Computed values

DFT (PBEsol) gives a neutral F vacancy in KRbAgAlF6 (space group F-43m) (40-atom cell, from the pure elements) a formation energy of 5.12 eV.
r2SCAN meta-GGA predicts that Al3PAs2 (space group I-4m2) has a lattice constant a of 3.967 Å, a lattice parameter c of 16.81 Å, a D_calc of 3.287 g/cm³, an average nearest-neighbor distance of 2.419 Å and a minimum atomic pair distance r_min of 2.392 Å.
PBEsol+D3(BJ) gives Zn substituting for In (next to 1 In and 3 S) in In2SeS (space group P-6m2) (25% Zn) a calculated largest energy gap near the Fermi level of 0.359 eV and a calculated energy of the lowest unoccupied state relative to the highest occupied state of 0.000 eV.
DFT (PBE) gives a neutral Cu interstitial in In4Sb3As (space group P-43m) (32-atom cell, from the pure elements) (remark: doubtful: it includes the strain energy of another functional's geometry) a formation energy of 1.61 eV.
DFT-LDA gives the (010) surface of RuWO5 (space group Amm2, no. 38) (3.9 Å thick film) (remark: doubtful: it includes the strain energy of another functional's geometry) a surface energy per unit area of 0.82 J/m2.
MACE-MPA-0 (machine-learned potential) gives a neutral O vacancy (3-fold site) in InGaAl2O6 (space group R3) (40-atom cell, from the pure elements) a formation energy of 5.52 eV.
DFT-LDA predicts that the (110) surface of Cs2NaScF6 (space group Fm-3m, no. 225) (12.1 Å thick film) has a surface energy per unit area of 0.48 J/m2.
DFT (PBE) gives AuGaGeTe3Se (space group P1, no. 1) a ΔEf of -0.20 eV/atom.
revTPSS gives SrPbZrNbO6 (space group P2/m, no. 10) (remark: doubtful: it includes the strain energy of another functional's geometry) a ΔEf of -2.60 eV/atom.
HSE06@PBE predicts that the (010) surface of Ta2O5 (space group Cmmm) (19.5 Å film) has a valence band maximum below the vacuum level of 6.82 eV.
PW91 gives the (010) surface of Ga2Al3As2Sb3 (space group Cm, no. 8) (8.5 Å thick film) a calculated band gap Eg of 0.96 eV.
DFT (PBE) predicts that Hg2As3I (space group C2/c) (remark: doubtful) has an average ε∞ of 16.33 and a n_avg (long-wavelength limit, mean over directions) of 4.041.
r²SCAN+rVV10 predicts that the (11-20) surface of NbSiC2 (space group R3m, no. 160) (6.4 Å thick film) (remark: doubtful: it includes the strain energy of another functional's geometry) has a surface energy per unit area of 2.02 J/m2.
DFT (PBE) predicts that VCoSi (space group F-43m, no. 216) has a Δn (ne − no) of 0.000.
DFT (PBEsol) gives the (010) surface of ZrRuSi2 (space group Pmc21) (7.1 Å film) an average nearest-neighbor distance of 2.476 Å, a slab thickness d between the centres of the outermost atoms of 5.994 Å and a minimum atomic pair distance r_min of 2.419 Å.
optB86b-vdW gives CaCu5-type lanthanum pentanickel a net magnetic moment μ of 0.21 μB per atom.
DFT (PBEsol) predicts that the (10-10) surface of TiMoN2 (space group P-3m1, no. 164) (4.9 Å thick film) has a surface energy per unit area of 2.13 J/m2.
DFT (PBE) gives Ag2CuSn (space group Pmmn, no. 59) a minimum optical phonon frequency ω_min at the Γ point (imaginary modes negative) of 49.67 cm⁻¹.
DFT (PBE) gives Au2CuSn3 (space group P-3m1, no. 164) an electronic density of states near the Fermi level (within about 0.4 eV) of 0.362 states/eV per atom.
r2SCAN meta-GGA gives HfMoN2 (space group P-6m2) a volume of 10.8 Å3/atom.
DFT (PBEsol) predicts that YSc3AlN5 (space group Cm, no. 8) has a Sc–neighbour distance averaged over the 6 closest atoms of 2.241 Å and an Al–neighbour distance averaged over the 6 closest atoms of 2.189 Å.
DFT (PBE) predicts that a Si_Al center (site 1 of 2) in ordered Ga0.2Al0.8P (space group Cm, no. 8) (sublattice concentration 1/12) has an energy of substitution of 1.80 eV.
DFT (PBE) gives the (010) surface of WMoGeSi3 (space group Amm2, no. 38) (9.2 Å thick film) a surface energy per unit area of 2.04 J/m2.
PBE+D3(BJ) gives a Zn_Ga center in GaAlNP (space group R3m, no. 160) (sublattice concentration 1/7) (remark: doubtful: it includes the strain energy of another functional's geometry) an energy of substitution of 0.37 eV.
DFT (PBE) predicts that the (111) surface of Ir2P (space group Fm-3m) (12.9 Å film) has an average nearest-neighbor distance of 2.401 Å, a slab thickness d between the centres of the outermost atoms of 11.08 Å and a minimum atomic pair distance r_min of 2.387 Å.
rev-vdW-DF2 predicts that a Va_La× center in a sheet of lanthanum tritelluride (LaTe3) (supercell size: 32 atoms) has an electronic density of states near the Fermi level (within about 0.4 eV) of 0.779 states/eV per atom.
DFT (PBEsol) gives the (110) surface of Au2CuSn (space group P4mm, no. 99) (10.1 Å thick film) a surface energy per unit area of 0.67 J/m2.
PET-OMat-S+D3(BJ) (machine-learned potential) gives ordered Ga0.5In0.5N (space group R-3m, no. 166) a volume of 11.1 Å3/atom.
DFT (PBEsol) gives a (100) film of VReSi4 (about 8 Å thick ({001} on the underlying tetragonal axes), with Sn for the outermost Si) a workfunction of 4.77 eV.
DFT (PBE) gives the (10-10) surface of Ni6AuCu2Sn3 (space group P-3m1, no. 164) (10.9 Å thick film) a calculated band gap Eg of 0.00 eV.
DFT (PBEsol) gives WMoSi4 (space group C2/m) a lattice constant a of 8.457 Å, a unit-cell edge length b of 3.201 Å, a lattice parameter c of 6.401 Å, a D_calc of 8.121 g/cm³, an average nearest-neighbor distance of 2.594 Å and a lattice angle β of the conventional cell of 112.2 deg.
DFT (PBEsol) predicts that D03 Mg3La has a ΔEf of -0.13 eV/atom. Measurements on it find a formation enthalpy of -12.9 kcal/mol (298 K).